Computed values

Formula; Symmetry; System; Theory; Remark; Ionization potential [eV]
(100)-oriented AcBr₂I surface; Cmcm; 9.6 Å film; TASK; -; 6.24
KHgS; C2/m; (001) surface, 21.3 Å film; DFT (r2SCAN); -; 3.18
(010)-oriented CuVO₃ surface; Cm; 11.0 Å film; vdW-DF2; -; 5.29
Al2O3; Cmc21; (100) surface, 14.6 Å film; optB88-vdW; -; 8.81
Bi₅SbSe₃Te₆; Cm; sheet, 1 layer; r²SCAN+D3(BJ); doubtful; 5.64
(110)-oriented NaPbIrH₆ surface; F4̄3m; 10.4 Å film; optB88-vdW; -; 5.04
ZnRe₂O₈; P3̄m1; sheet, 2 layers; r²SCAN+rVV10; -; 9.17
(110)-oriented BeH₂ surface; I4̄2d; 13.9 Å film; r²SCAN+rVV10; -; 7.88